DFT results

We ran HSE06+BSE on SrLu₂HfO₆ [R3̄] and found that its n_BSE(589 nm) is 2.025.
When PbTi₂SnO₆ [Fm3̄m] is calculated with PBEsol, the elastic stiffness constant C44 is 95.17 GPa, the polycrystalline Poisson's ratio ν (Hill average) is 0.285, the longitudinal sound speed in the polycrystalline material is 6.655 km s⁻¹, the aggregate shear-wave velocity V_S is 3.650 km s⁻¹ and the Debye characteristic temperature from elastic data is 529.6 K.
We ran HISS on MnFe₅CoGe [P2/m] ((100) biaxial strain, ε = +1%) and found that its DOS near E_F (about ±0.4 eV) is 0.251 states/eV per atom, its spin polarization ratio near the Fermi energy is -26.04 % and its maximum site-projected spin moment is 3.892 μB.
When CrHfCN [P2₁/c] is calculated with r2SCAN, the volume is 10.8 Å3/atom.